Simulation summary

We ran r²SCAN on Hf2NbGa (space group P4/mmm) and found that its EFG Vzz (Hf) is 1.86 ×10²¹ V/m², its Hf-site field-gradient asymmetry parameter is 0.00, its absolute value of the nuclear quadrupole coupling constant of hafnium is 152 MHz, its max. NQR freq. (Hf) is 32.6 MHz, its EFG Vzz (Nb) is 8.12 ×10²¹ V/m² and its Nb-site field-gradient asymmetry parameter is 0.00.
When Cu6Zn3Ga2 (space group C2/m) is calculated with r²SCAN, the EFG Vzz (Ga) is 7.47 ×10²¹ V/m², the Ga-site field-gradient asymmetry parameter is 0.56, the absolute value of the nuclear quadrupole coupling constant of gallium is 30.9 MHz and the max. NQR freq. (Ga) is 16.2 MHz.
We ran r²SCAN+U on CsFeMo2O8 (space group #164) and found that its EFG Vzz (Cs) is -3.92 ×10²¹ V/m², its Cs-site field-gradient asymmetry parameter is 0.00, its absolute value of the nuclear quadrupole coupling constant of cesium is 0.325 MHz, its max. NQR freq. (Cs) is 0.070 MHz, its EFG Vzz (Fe) is -0.37 ×10²¹ V/m² and its Fe-site field-gradient asymmetry parameter is 0.03.
When NaLiBaGeS4 (space group I-4) is calculated with r²SCAN, the EFG Vzz (Ge) is 0.86 ×10²¹ V/m², the Ge-site field-gradient asymmetry parameter is 0.00, the absolute value of the nuclear quadrupole coupling constant of germanium is 4.06 MHz, the max. NQR freq. (Ge) is 0.677 MHz, the EFG Vzz (S) is 14.1 ×10²¹ V/m² and the S-site field-gradient asymmetry parameter is 0.09.